DFT results

reaction Ir(C2H4)2(acac)* → Ir(C2H4)2* + acac* on Ir(211) precovered with 1.6 acac per nm², 1.82 nm² cell, acac: acetylacetonate by RPBE//rev-vdW-DF2 (remark: the layer has a lower arrangement that the search missed; the layer rearranges into a higher form than its reference, and a lower one may exist; the search may have missed a lower arrangement of the layer; DFT didn't follow the whole path) => energy of the transition state relative to the gas-phase reactant 1.03 eV, energy of the transition state less that on the clean surface, both relative to the gas 1.74 eV
surface reaction (CH3)2NNH2* → CH3N(CH2)NH2* + H* on the (111) face of rhodium at an initial methylcyclopentadienyl (MeCp) coverage of 1.9 nm⁻², periodic surface cell of 1.57 square nanometres by rev-vdW-DF2 (remark: this method missed its lab check on clean surfaces' barriers; any barrier to entering the layer is left out) => energy of the transition state relative to the gas-phase reactant -0.55 eV
reaction chd* → cyclo[CH2CHCHCHCHCH]* + H* on Mo(110) precovered with 2.3 (Cp) per nm², 1.75 nm² cell, chd: 1,3-cyclohexadiene by r2SCAN+rVV10//rev-vdW-DF2 (remark: the same calculation in rev-vdW-DF2 missed its lab check on clean surfaces' barriers; any barrier to entering the layer is left out) => energy of the transition state relative to the gas-phase reactant -2.28 eV
MoOCl4* dissociation into MoOCl3* and Cl* on the Si-terminated (112) surface of tetragonal MoSi2 with 5.6 preadsorbed I atoms per nm², periodic surface cell of 1.24 square nanometres by RPBE//rev-vdW-DF2 (remark: the surface itself rearranges; the layer rearranges into a higher form than its reference, and a lower one may exist; the search may have missed a lower arrangement of the layer; any barrier to entering the layer is left out) => energy of the transition state relative to the gas-phase reactant 0.84 eV
reaction N2H4* → 2 NH2* on Ru(0001) precovered with 1.3 dmbd per nm², 1.59 nm² cell, dmbd: 2,3-dimethylbutadiene by RPBE//rev-vdW-DF2 (remark: any barrier to entering the layer is left out) => energy of the transition state relative to the gas-phase reactant -0.11 eV